DFT results

We ran DFT-r2SCAN on Pd2RhY4 (R-3m, #166) and found that its density of states at the Fermi level is 0.53 per eV per atom.
When CsLuNb6Cl18 (P-31c) is calculated with DFT-r2SCAN, the electron effective mass is 9.10 m₀.
When Sr2Ni3Zn2 (C2/m) is calculated with DFT-r2SCAN, the hyperbolic bandwidth is 0.00 eV and the average interband contribution to Im(ε) in the 800–2500 nm range is 33.
When CV3 (Pnma, #62) is calculated with DFT-r2SCAN, the average interband contribution to Im(ε) in the 800–2500 nm range is 47.